Simulation summary

compound; system; functional; remark; result
a free-standing (110) film of 7 cation layers cut from tetragonal (P42/nmc) Hf0.5Zr0.5O2; indexed on a 3.6 × 3.6 × 5.2 Å cell, Hf and Zr in alternate planes, bare; r2SCAN+rVV10; "not checked against measurements; the film left that phase as it relaxed, and what it became depends on the search"; cation layer 7 effective coordination number (layers numbered from the higher-vacuum-level side) 4.9
free-standing HfO₂ slab (parent phase: polar orthorhombic Pca21, orientation: (011), cation layers: 8); polar axis c, with 1 × (NH2⁻ added on the positive face and H⁺ added on the negative face) per 37 Å² cell; r2SCAN+rVV10; not checked against measurements; "effective coordination number (ECoN) of cation layer 7 from the positive polar face 6.9; effective coordination number (ECoN) of cation layer 8 from the positive polar face 5.3"